Ni1 Ta3 V2 [Cmmm] / r2SCAN+rVV10 (remark: doubtful: it includes the strain energy of another functional's geometry) / energy of mixing from V5Ni and Ta5Ni in the Cmmm structure -22.36 meV/atom
(110) Mn1 Rh1 Zr2 surface [P4/mmm], 6.8 Å thin film / DFT (r2SCAN) / spin polarisation near the Fermi level -38.62 % / largest spin moment on one atom 3.547 μB
Mg2 S1 Se1 [Fmm2] / hybrid DFT (HSE06) / shear modulus (Hill average) 9.98 GPa / Young's modulus (Hill average) 27.65 GPa / energy of mixing from MgSe and MgS in the I-43m structure 2.495 meV/atom / Poisson's ratio (Hill average) 0.385 / longitudinal speed of sound in a polycrystal 4.958 km/s / transverse speed of sound in a polycrystal 2.147 km/s
Sc2GaAl3N6 [P4mm], Pb substituting for Al (site 3 of 3), 1 in 12 / AM05 / calculated gap between filled and empty levels 0.000 eV
BaOsF6 [R-3m] / hybrid DFT (HSE06) / calculated gap between filled and empty levels 2.200 eV / largest spin moment on one atom 1.253 μB
(100) Al1 Cu1 La1 Si2 surface [I-4m2], 6.1 Å thin film / DFT (r2SCAN) / density of states within about 0.2 eV of the Fermi level 0.531 states/eV per atom
aluminum monoxycarbide (Al2CO) [I-42d], (110) facet, 9.4 Å thin film / hybrid DFT (HSE06) / electron affinity 3.36 eV
TiTaMoAl [P4mm], (110) surface, 6.9 Å film / DFT (r2SCAN) / work function 4.73 eV